## ordered Mg0.5Zn0.5F2 [Pnc2]
r2SCAN meta-GGA results
hole effective mass along [001]: 1.3 m₀
hole effective mass along the b axis: 3.8 m₀

## NiPt3Si4 [P2_1/m]
r2SCAN meta-GGA results
product of resistivity and electron mean free path along the least favourable axis: 24.6 ×10⁻¹⁶ Ω m²

## BaCaBiSbO6 [P222], 121Sb Mössbauer spectrum
r2SCAN meta-GGA results
Sb Mössbauer isomer shift with respect to InSb: 7.64 mm/s
e²qQ for Sb: 0.56 mm/s
electric field gradient Vzz at Sb: -1.28 ×10²¹ V/m²
electric field gradient asymmetry η at the antimony nucleus: 0.91

## CaNi2In5 [Immm]
r2SCAN meta-GGA results
shortest Ni–In distance: 2.49 Å
shortest Ca–In distance: 3.52 Å

## YCoIrSi2 [I-4m2]
r2SCAN meta-GGA results
ε2^inter(0.5 eV): 33
ε2^inter(0.75 eV): 37
ε2^inter(1 eV): 32
ε2^inter(1.25 eV): 24
ε2^inter(1.5 eV): 19
ε2^inter(2 eV): 15

## layered perovskite Ca3Ti2O7
r2SCAN meta-GGA results
electron band mass: 0.94 m₀

## RbCrF4 [C2/c]
HSE06 hybrid DFT results
calculated smallest valence-to-conduction band separation at the same k-point: 5.02 eV

## Rb3Tl2I5 [C2/m]
r²SCAN+rVV10 shifted to the HSE06 gap results
RI (long-wavelength limit): 1.94
electronic dielectric constant: 3.78
index of refraction at 589 nm: 2.02
double refraction at long wavelengths: 0.027
double refraction for 589 nm light: 0.038
Abbe number: 16

## SrAu2Ga5 [C2/m]
r2SCAN meta-GGA results
stiffness matrix element C11: 122 GPa
stiffness matrix element C12: 64.3 GPa
stiffness matrix element C13: 53.0 GPa
stiffness matrix element C22: 123 GPa
stiffness matrix element C23: 44.4 GPa
stiffness matrix element C33: 78.7 GPa

## LiGdAuAl [F-43m]
r2SCAN meta-GGA results
AFM–PM transition temperature TN: 7.4 K
mean-field critical temperature: 35 K
Curie–Weiss temperature: -162 K
spin-wave bandwidth: 3.9 meV
maximum magnon velocity: 2.6 km/s

## SrNdAuTe3 [Cmcm]
r²SCAN+rVV10 results
conduction-band effective mass along a: 0.34 m₀
electron effective mass along the c axis: 1.2 m₀
electron m* (∥ b): 1.7 m₀

## YWO4 [Cmmm]
r²SCAN+U results
abs(m_spin) on W (SOC): 0.43 μ_B

## Ca2Cu2O5 [Pna2_1]
r2SCAN meta-GGA results
bandgap pressure coefficient αP: 12.0 meV/GPa
calculated band-gap deformation potential dE_g/d ln V: -0.78 eV
calculated change in the smallest direct energy gap per unit volumetric strain: -0.69 eV
bulk modulus under hydrostatic loading: 64.6 GPa

## Hg3Cd3Sb2Br6 [P-3m1]
r²SCAN+rVV10 results
n(Hg 5d) per atom summed over filled states: 9.9
centre of gravity of the occupied Hg 5d states with respect to the top of the valence band: -5.88 eV
n(Cd 4d) per atom summed over filled states: 10
centre of gravity of the occupied Cd 4d states with respect to the top of the valence band: -7.97 eV
n(Sb 5s) per atom summed over filled states: 1.8
centre of gravity of the occupied Sb 5s states with respect to the top of the valence band: -8.46 eV

## CaY2Ni4Ga2 [C2/m]
r2SCAN meta-GGA results
K0: 94 GPa

## Sc4RhPdGa2 [R-3m]
r2SCAN meta-GGA results
reflectance dip wavelength: 580 nm
R_min at the reflectivity dip: 31 %